Simulation summary

With HSE06 hybrid DFT, we obtain for a Ti dopant on a Hf site in polar orthorhombic hafnium oxide (space group Pca21) (total spin moment of 1 μB in the -1 charge state and 2 μB in the -2 charge state) (remark: such energies were too low in their lab check) a vertical photoionization energy (electron release from charge -2) of 1.84 eV and a vertical emission energy if radiative (hole capture at charge -2) of 4.25 eV.